r²SCAN+rVV10 run on Zr(NEtMe)4 adsorbed on a free sheet of graphene, coverage 0.77 per nm², intact finished: smallest interatomic distance between non-bonded adsorbate H and surface C atoms = 2.68 Å, largest-magnitude change in Zr-N bond length on adsorption (signed) = 0.017 Å